Calculated properties

| formula | space group | case | method | volume per atom [A^3/atom] |
|---|---|---|---|---|
| orthorhombic ordered HfSn0.5Si0.5O4 | No. 35 | +1.5% biaxial strain parallel to (010) | PBE | 11.7 |